Simulation summary

Compound, Space group, Theory, Result
MgCd, "P4/mmm, no. 123", GGA-PBEsol, "DOS within ~0.2 eV of E_F 0.336 states/eV per atom; Drude ħω_p (rms average over x, y and z) 8.870 eV; ħω_p,ab 8.591 eV; c-axis Drude plasma frequency 9.405 eV; directionally averaged resistivity–mean free path product 8.814 10⁻¹⁶ Ω m²; ρ_0λ within the basal plane 9.353 10⁻¹⁶ Ω m²"
MgTi2Sn, "P4/mmm, no. 123", OFR2, DOS within ~0.2 eV of E_F 0.944 states/eV per atom; Fermi-surface average of v_F 3.130 10⁵ m/s